Calculated properties

DFT (r2SCAN) gives a neutral Mg antisite on the Sn site in Sn2Mg5 (space group C2/c, #15) (28-atom supercell, Mg-rich conditions) a formation enthalpy of 0.3 eV.
DFT (LDA) predicts that a sheet of PbAt2 (space group R-3m) (2 layers) has a direction-averaged hole mass mh (harmonic mean) of 0.987 m_e.
DFT-PBEsol gives Ga5N3As2 (space group C2, #5) a volume per atom of 15 Å³/atom.
HSE12 predicts that PdCoZr4(101) (space group P4/mcc, #124) (thickness t = 8.2 Å) has a work function φ of 3.4 eV.